Calculated properties

When Be substituting for Al in NiAs-type AlAs (P63/mmc) (1 in 18) is calculated with MACE-MPA-0 (machine-learned potential), the substitution energy is 1.08 eV.